calcium metaniobate [No. 12], (1 0 -1) surface plane, terminated by O over O and NbO, from the bulk band edges / r²SCAN / electron affinity: 3.39 eV
NaZnP [P4/nmm], P on Zn's site, in the growth that favours it most / r²SCAN with HSE06 band edges (remark: further charges may be stable) / formation energy ΔEf with the Fermi level at the center of the bandgap: 2.17 eV
MgAl2TiO6 [No. 146], Si_Al center, site 3a at 0 0 0.21 / r²SCAN with HSE06 band edges / zero-phonon line (ZPL) for hole capture at q = 0: 4.39 eV / reorganisation energy λ for hole capture by a centre of charge 0: 0.45 eV / average phonon energy for hole capture in charge state 0: 84 meV / lower-bound Huang-Rhys factor for capture of a hole by the defect with charge 0: 5.4 / classical hole capture barrier from the configuration coordinate diagram (initial charge 0): 8.59 eV / PL peak position for radiative hole capture by the 0 charge state: 3.94 eV
GeSiO4 [No. 152], (0001) surface plane, terminated by O over Si, from the bulk band edges / HSE / ionisation energy: 9.93 eV
Sr2InTaO6 [No. 12], (3 1 -1) surface plane, terminated by O over O and O / r²SCAN / displacement of surface oxygen atoms away from the middle of the slab: -0.18 Å
LaIr3 [No. 166] / r²SCAN / V/N: 18.5 Å³/atom
corundum (aluminum(III) oxide), Fe_Al center / r²SCAN / (2+/+) CTL above the VBM: 0.42 eV / (+/0) CTL above the VBM: 1.13 eV / (0/−) CTL above the VBM: 3.77 eV / (−/2−) CTL above the VBM: 6.58 eV
Ge4Te3Se [No. 160], (11-20) surface plane, terminated by a half layer of Te over Ge / r²SCAN+rVV10 / calculated forbidden gap width at the crystal surface: 0.33 eV
RuTe2 [Pa-3], Br on Te's site, in the growth that favours it most / r²SCAN with HSE06 band edges / formation energy ΔEf with the Fermi level at the center of the bandgap: 0.77 eV
2H-tungsten(IV) selenide [No. 194], B_W center / HSE (remark: further charges may be stable) / 0–0 transition energy for electron capture starting from charge state 0: 0.90 eV / reorganization energy for electron capture by the q = 0 defect: 0.11 eV / PL peak position for radiative electron capture by the 0 charge state: 0.80 eV / photoluminescence linewidth at 300 K for recombination of a conduction-band electron with the defect in charge state 0: 0.18 eV
C18H18Br2N2 [No. 14], O_N center / r²SCAN+rVV10 with HSE06 band edges / (+/0) CTL above the VBM: 1.52 eV / (+/0) CTL below the CBM: 2.64 eV / (0/−) CTL above the VBM: 4.09 eV / (0/−) CTL below the CBM: 0.07 eV
CuNb3O8 [No. 14], N_O center, site 4e at 0.35 0.6 0.54, in the growth that favours it most / r²SCAN with HSE06 band edges / formation energy ΔEf with the Fermi level at the center of the bandgap: 2.74 eV
SrYF5 [No. 15], Hf_Y center, in the growth that favours it most / r²SCAN with HSE06 band edges / formation energy ΔEf with the Fermi level at the center of the bandgap: -2.31 eV
monoclinic zirconium(IV) oxide, Hf_Zr-F_i / PBE0 (remark: Hf_Zr–F_i(+1) can rearrange into a lower defect; Hf_Zr–F_i can rearrange into a lower defect; F_i(+1) can rearrange into a lower defect; F_i can rearrange into a lower defect) / Eb (isolated defects minus complex) for Hf_Zr× + F_i• -> (Hf_Zr–F_i)•: 0.01 eV
Sc3CuO [No. 127], (1 1 0) surface plane, terminated by Sc over Sc2O2 / r²SCAN / WF: 3.05 eV
β-magnesium pyrovanadate, Eu_Mg center, site 2i at 0.07 0.29 0.58, in the growth that favours it most / r²SCAN with HSE06 band edges / formation energy ΔEf with the Fermi level at the center of the bandgap: 0.11 eV
Ag3AsSe3 [R3c], (11-20) surface, ending in Se over half a plane of As and Ag / r²SCAN / surface energy σ: 0.29 J/m2
FeRh4Si2 [No. 166], (01-12) surface plane, terminated by Fe over 2 Rh / r²SCAN / WF: 4.00 eV
indium(II) oxide [No. 139], V_In center, in the growth that favours it most / r²SCAN with HSE06 band edges (remark: further charges may be stable) / formation energy ΔEf with the Fermi level at the center of the bandgap: 5.02 eV
MgZrIrIn [No. 216], B_In center / r²SCAN with HSE06 band edges / zero-phonon line (ZPL) for hole capture at q = -1: 0.92 eV / reorganisation energy λ for hole capture by a centre of charge -1: 0.21 eV / average phonon energy for hole capture in charge state -1: 18 meV / classical hole capture barrier from the configuration coordinate diagram (initial charge -1): 0.58 eV / PL peak position for radiative hole capture by the -1 charge state: 0.71 eV / full width at half maximum of the emission band at 300 K for hole capture at charge -1: 0.25 eV
Sb2S3 [C2/m], Sn on Sb's site, site 4i at 0.13 0 0.49 / r²SCAN+rVV10 with HSE06 band edges / (+/−) CTL above the VBM: 0.67 eV / (+/−) CTL below the CBM: 0.94 eV
Ba5B4O10F2 [No. 15], (1 0 -1) surface plane, terminated by Ba over O, from the bulk band edges / r²SCAN / electron affinity: -0.44 eV
Sr2Sb2O7 [Imma], O migration by the vacancy mechanism, charge: -2, path: the easiest / r²SCAN on a learned potential's paths / migration energy barrier: 0.66 eV
Ga0.633P0.367N [P63mc], random alloy / HSE (remark: The cell didn't keep the structure that is given, since its atoms moved up to 2.7 Å from their sites, so its values are those of a distorted form; Its mixing energy is beyond any such alloy's, so the calculation probably failed) / calculated band gap: 1.33 eV